DFT results

We ran r2SCAN+rVV10 on Tl3SbS3 (R3m) and found that its volume is 27.9 Å^3/atom.
We ran DFT (r2SCAN) on Ba3O5Sn (C2, #5) and found that its volume is 17.7 Å^3/atom.
When HgSiTeZr (P4/nmm, #129) is calculated with r2SCAN+rVV10, the volume is 23.7 Å^3/atom.
We ran revTPSS on CoLa3Si5 (R32, #155) and found that its volume is 20.6 Å^3/atom.
We ran PBE0 on Bi2Mg5NiO9 (Aem2) and found that its volume is 11.6 Å^3/atom.
When Ir2Nb3Pt6W (Pmm2, #25) is calculated with DFT (r2SCAN), the volume is 15.5 Å^3/atom.
We ran DFT (r2SCAN) on BiO64Zr31 (Amm2, #38) and found that its volume is 11.4 Å^3/atom.
When CsRuIrAs2 (I-4m2) is calculated with DFT (r2SCAN), the volume is 24.4 Å^3/atom.